Calculated properties

Crystal, Symmetry, Method, Wavenumber ν̃ of the most intense IR line [cm^-1], Intensity of the strongest IR band [km/mol], IR intensity summed over all modes [km/mol], Largest ωLO among the polar modes [cm^-1]
Cl2 Tl1, #88, r2SCAN+rVV10 and r2SCAN, 267, 197, 424, 295
Ag2 S3 Si1, #9, r²SCAN, 576, 563, 2034, 609
F8 Ni1 Y2, #12, r2SCAN+U and HSE06, 389, 700, 3235, 663
H1 Na1 O4 Si1 Zn1, #19, r²SCAN, 2821, 2780, 6825, 2924
Ga1 Se2, #2, r2SCAN+rVV10 and r2SCAN, 187, 184, 461, 308
pyrochlore europium stannate, -, r2SCAN and HSE06, 354, 4251, 7834, 676
NaHF₂ (sodium hydrogen difluoride), #58, r²SCAN, 1511, 1981, 4412, 1966
YAB (YAB), -, r²SCAN, 1259, 5090, 17999, 1467